Calculated properties

two-atom system of uncharged Nb and Re in free space, lowest electronic state found, relative to the separate atoms
functional: scalar-relativistic CCSD(T)
remark: not checked against measurements; lacks spin-orbit coupling, which matters here
interaction energy (1.6 Å apart): 2.413 eV
interaction energy (1.8 Å apart): -3.921 eV

the aqueous equilibrium [VO2(H2O)4]⁺ ⇌ [VO(OH)3] + 2 H2O + H⁺
functional: PBE0-D3(BJ)/SMD//B3LYP-D4 with 12 explicit outer waters
remark: the same calculation in ωB97M-V/SMD missed its lab check; the method's mean absolute error on like measurements is 2.2 log units
pKa at 25 °C: -3.9

3C-silicon carbide (F-43m, cubic), Sr atom occupying a Si lattice site
functional: r2SCAN
distance from the Sr atom to its nearest neighbour, C (charge +1): 2.33 Å
displacement of the Sr atom from the lattice site (charge +1): 0.12 Å
distance from the Sr atom to its nearest neighbour, C (charge -1): 2.28 Å
displacement of the Sr atom from the lattice site (charge -1): 0.21 Å

cyclo[CCHCHCHCH] adsorbed on Si-terminated tetragonal MoSi2(112)
functional: rev-vdW-DF2
remark: this method missed its lab check
formation energy (against CH4(g) and H2(g)): 5.39 eV

gaseous GeCl2(OMe), name: dichloro(methoxo)germanium
functional: ωB97M-V//ωB97X-D3(BJ)
remark: not checked against measurements
vertical ionization energy: 9.20 eV
adiabatic ionization energy: 8.02 eV
vertical electron affinity: 2.47 eV
adiabatic electron affinity: 3.57 eV
anion vertical detachment energy: 4.35 eV

a (001) superlattice of rutile TiO2 and SnO2, 2 and 2 cation planes in turn, stress-free, space group P-421m, the ideal rutile cell's axes a ≤ b
functional: PBEsol
remark: the same calculation in PBEsol on the r2SCAN+rVV10 structure missed its lab check
optical permittivity along a: 5.79
optical permittivity along b: 5.79
optical permittivity along c: 6.39

amorphous In-Ga-Zn-O (In:Ga:Zn = 1:2:1), Ga atom (bonded to 4 O; 3.66 Å from the defect) at interstitial H (charge -1; as a hydroxyl; nearest metals Zn at 2.5 Å, Zn at 2.5 Å, Zn at 2.5 Å, Ga at 3.2 Å and Ga at 3.2 Å)
functional: HSE06 on r2SCAN geometries
remark: such values missed their lab check; a learned potential made the glass; metals trap two of the electrons, and in HSE06 such forms are almost never as stable as charge +1; includes a lasting rearrangement of the glass
quadrupole coupling C_Q of ⁷¹Ga: 14.0 MHz

one Cu atom replacing one Si atom 4.1 Å under the Si-terminated (10-12) face of NbSi2
functional: r2SCAN+rVV10 on rescaled rev-vdW-DF2 geometries
remark: the same calculation in rev-vdW-DF2 missed its lab check on pure metals
substitution energy (Cu taken from solid Cu, Si returned to solid Si): 1.60 eV

InGaZnO4 with an amorphous structure, Zn atom (neighbours O at 1.96, 1.97, 2.01 and 2.17 Å; nearest metal Ga at 2.99 Å; 2.08 Å from the defect) at an O vacancy (charge +1; the missing O was bonded to 1 In, 1 Ga and 2 Zn; nearest metals Ga at 1.8 Å, Zn at 2.1 Å, Zn at 2.1 Å, In at 2.7 Å and In at 3.2 Å)
functional: HSE06 on r2SCAN geometries
remark: a learned potential made the glass; this form is never the stable one in HSE06
net s spin on the atom (in its PAW sphere): 0.017 electrons
net p spin on the atom (in its PAW sphere): 0.016 electrons
net d spin on the atom (in its PAW sphere): 0.008 electrons

otherwise Cl-covered Si(001)-2×1, reaction Br* + H* → HBr(g) (recombinative desorption) at the two atoms of one dimer (Ge-Br and Ge-H), 2.36 nm² cell
functional: HSE06-D3(BJ)//r2SCAN+rVV10
remark: not checked against measurements
reaction energy (to the separated products): 2.32 eV
reaction energy (to the adsorbed products, before desorption): 1.59 eV
desorption energy of the gaseous product: 0.73 eV

a-HfO2 with an OH site density of 6.7 sites/nm², tetrakis(ethylmethylamido)hafnium adsorbed on a full inhibitor layer of acetylacetone (enol) (bound by Hacac + OH* → C5H7O2* + H2O; 3.3 per nm²), less one molecule per cell,, 1.19 nm² cell
functional: transition-state theory on r2SCAN+rVV10
remark: not checked against measurements; crowded by its periodic images; one patch of a glass that a learned potential made; with estimated vibrations
Arrhenius activation energy of molecular desorption (250 °C): 0.86 eV
log10 of the prefactor of molecular desorption in s⁻¹ (250 °C): 20.4
log10 of the rate constant of molecular desorption in s⁻¹ (150 °C): 10.2
log10 of the rate constant of molecular desorption in s⁻¹ (250 °C): 12.2

SiMe3(NEt2) adsorbed on α-cristobalite SiO2(101) with 4.9 single silanols per nm², coverage 0.61 per nm², intact
functional: RPBE-D3//r2SCAN+rVV10
remark: the same calculation in r2SCAN+rVV10 missed its lab check
adsorption energy (negative if bound): -0.97 eV

amorphous Si44O66 (SiOₓ, x = 1.5), reaction Si-Si + H2O → Si-OH + H-Si of one molecule with one Si-Si bond, at one 2.41 Å bond picked for a low transition state, with the attacked Si bonded to 2 O and 2 Si, and the leaving Si to 4 Si at angles of 97°, 118° and 121° to the bond, with the molecule beside it, before it reacts
functional: r2SCAN+rVV10
remark: the glass is a bond-switching model
Bader charge of the attacked Si: 1.88 e
Bader charge of the leaving Si: 0.29 e
Bader charge of the molecule's O: -1.28 e
Bader charge of the transferred H: 0.64 e

monoclinic (P21/c) HfO2 with Zr on 50% of cation sites, the dopants filling adjacent cation planes in turn, normal to the polar phase's b axis, stress-free, Hf16Zr16O64 cell
functional: HSE06
calculated band gap (counting any defect levels): 5.47 eV

Ru(EtCp)2 adsorbed on hydroxylated wurtzite ZnO(10-10), with 3.0 terminal OH, 3.0 bridging OH and 3.0 H2O per nm², coverage 0.75 per nm², intact
functional: r2SCAN+rVV10
shortest nonbonded distance from adsorbate Ru to surface H: 2.67 Å
largest change in Ru-C bond length on adsorption: 0.017 Å

B3 aluminum arsenide, interstitial Ni atom, neutral, 1e20 defects/cm³
functional: r2SCAN + T-matrix and Boltzmann transport
remark: this method missed its lab check
lattice thermal conductivity at 300 K (free paths limited by boundaries to 20 nm): 6.91 W/(m K)
lattice thermal conductivity at 300 K (free paths limited by boundaries to 100 nm): 13.9 W/(m K)
lattice thermal conductivity at 300 K (free paths limited by boundaries to 1000 nm): 24.2 W/(m K)

rhodium metal (Rh) (Fm-3m, cubic), Al_Rh–Al_Rh defect pair, 108-site supercell
functional: r2SCAN
Al-Al distance (in the most stable configuration found): 4.66 Å

clean (001) surface of C54-TiSi2, MoOF4 adsorbed, 1.57 nm² cell
functional: r2SCAN+rVV10
remark: a lower, reacted state exists; the slab has a lower form
shortest distance from the molecule's F to the surface's Ti: 2.09 Å
elongation of the molecule's most stretched Mo-F bond on adsorption: 9 %
net Bader charge of the adsorbed molecule: -0.95 e

perovskite modification of BaTiO3, (111) film at 0% biaxial strain, space group Cm, pseudocubic axes a ≤ b ≤ c
functional: r2SCAN+rVV10
remark: not checked against measurements; functionals give different space groups; the cell is polar, so this may be a frozen ferroelectric's response
ionic polarization from formal charges: 23.2 μC/cm²

loss of one H atom from adsorbed CH3OH to the surface, forming CH2OH* and H*, on Si-terminated WSi2(112) in the tetragonal phase
functional: harmonic transition-state theory on optB88-vdW//rev-vdW-DF2
remark: the same calculation in rev-vdW-DF2 missed its lab check on barriers
log10 of the forward rate constant in s⁻¹ (200 °C): -2.0
log10 of the forward rate constant in s⁻¹ (300 °C): 0.6
log10 of the forward rate constant in s⁻¹ (400 °C): 2.4
log10 of the backward rate constant in s⁻¹ (300 °C, per site at unit coverages): -4.2
log10 of the reaction probability per collision from the gas (300 °C): -9.8

the gas-phase oxidative addition RhCl(PF3) + N2H4 → Rh(NH2)2Cl(PF3)
functional: ωB97X-D3(BJ)
remark: the path may end in a higher isomer of the product
reaction entropy at 298 K and 1 bar: -185.5 J/(mol K)
zero-point contribution to the reaction enthalpy: 4.0 kJ/mol

Ga-Zn-O in the amorphous phase (Ga:Zn at. ratio 5:1), Ga atom (neighbours O at 1.82, 1.89, 1.91 and 1.92 Å; nearest metal Ga at 3.11 Å; 1.91 Å from the defect) at an O vacancy (charge +2; the missing O was bonded to 4 Ga; nearest metals Ga at 1.9 Å, Ga at 2.1 Å, Ga at 2.2 Å, Ga at 2.4 Å and Ga at 3.6 Å)
functional: r2SCAN
remark: not checked against measurements; a learned potential made the glass; without the cell's charged background, about 0.2 eV higher per unit of positive charge; with the core hole its sign may differ
initial-state Ga 1s binding-energy shift (relative to its element's mean in the defect-free film): 0.57 eV
initial-state Ga 1s binding-energy shift (relative to the same atom without the defect): 0.72 eV

gaseous MnCl, name: manganese monochloride
functional: ωB97M-V without VV10//ωB97X-D3(BJ)
remark: not checked against measurements
mean static electronic polarizability: 9.06 Å³

surface decomposition of C2H2* to CHC* + H* on the Si termination of Mo5Si3(110)
functional: rev-vdW-DF2
remark: this method missed its lab check
activation barrier from the adsorbed reactant: 1.62 eV
energy of the transition state relative to the gas-phase reactant: -1.10 eV

Mo3Si(110)-Si surface carrying an atomic C adlayer, 1.35 nm² cell
functional: optB88-vdW//rev-vdW-DF2
remark: not checked against measurements; the surface itself rearranges; lies above a mixture of thinner and denser layers in rev-vdW-DF2
mean formation energy per adsorbate (5.9 per nm², against CH4(g) and H2(g)): 2.29 eV
mean formation energy per adsorbate (11.8 per nm², against CH4(g) and H2(g)): 2.10 eV

[Cu(NO3)2(H2O)2]⁻(aq), tetrahedral, singlet, ligand bound by 2 O; ligand, in any protonation state: nitrate
functional: ωB97M-V/SMD//B3LYP-D4 with no outer waters
Wiberg bond order from Cu to the ligand's O: 0.12
Wiberg bond order from Cu to water: 0.10

hydroxylated bixbyite Y2O3 (111) surface, bridging OH density 3.1 nm⁻², following replacement of 3.1 OH nm⁻² by Cl, 1.94 nm² cell
functional: HSE06//r2SCAN+rVV10
shift of the vacuum level from the unmodified surface (against the potential deep in the slab): 1.80 eV

the gas-phase reaction RhCp(CO)(SMe2) → RhCp(SMe2) + CO
functional: a collision-limit estimate on ωB97M-V//PBE0-D3(BJ)
remark: not checked against measurements; unsure, as CCSD(T) disagrees; a ground state's spin is unsure
log10 of an upper bound on the high-pressure rate constant in s⁻¹ (200 °C): -3.9
log10 of an upper bound on the high-pressure rate constant in s⁻¹ (300 °C): 0.1
log10 of an upper bound on the high-pressure rate constant in s⁻¹ (400 °C): 3.0

(111) face of silicon whose topmost atoms each carry a single hydrogen atom, surface Si atom (bonded to 2 Si, and to 2 Cl of the adsorbate; 0.7 Å above the adsorbate-free surface's top heavy atom) beside reacted Cl2 (split into 2 × Cl (on Si)), coverage 0.87 per nm²
functional: HSE06 ΔSCF on r2SCAN+rVV10 geometries
remark: other products may be lower
core-level Si 2p3/2 binding energy (from the vacuum level of the adsorbate-free surface, calibrated to one measured line): 106.02 eV
core-level Si 2p3/2 binding-energy shift (relative to the substrate's own line): 1.95 eV

Co_Ni at the Σ5(310)[001] STGB in NiAl (CsCl structure), 3.86 solute atoms per nm²
functional: PBEsol + Landauer transport
remark: the same calculation in r2SCAN missed its lab check on pure metals' clean boundaries; the solute hardly binds there; the solute's site lies off the boundary plane; what a magnetic solute adds depends strongly on the functional; the functionals differ on the solute's moment; may not be converged; its magnetic state is unsure
specific resistance of one spin channel alone (spin up): 1.28 fΩ m²
specific resistance of one spin channel alone (spin down): 1.45 fΩ m²

[Sn(C2H3N3)(H2O)3]²⁺(aq) ⇌ [Sn(C2H3N3)(OH)(H2O)2]⁺(aq) + H⁺(aq), ligand, in any protonation state: 1,2,4-triazole
functional: PBE0-D3(BJ)/SMD//B3LYP-D4 with no outer waters and a literature proton hydration energy
remark: the same calculation in ωB97M-V/SMD missed its lab check; the method's mean absolute error on like measurements is 4.1 log units
pKa at 25 °C: 1.4

cubic In2O3 (Ia-3) doped with 1.9×10²¹ cm⁻³ Cl (4.17% of the O sites), periodic array of neutral dopants, at the undoped r2SCAN lattice, no spin-orbit coupling
functional: r2SCAN
remark: not checked against measurements
shift of the valence band edge on doping (aligned at the host's cores): -0.061 eV
spectral weight kept by the valence band edge: 94 %
share of the valence band edge on Cl: 1.6 %
shift of the conduction band edge on doping (aligned at the host's cores): -0.023 eV
spectral weight kept by the conduction band edge: 97 %
share of the conduction band edge on Cl: 1.6 %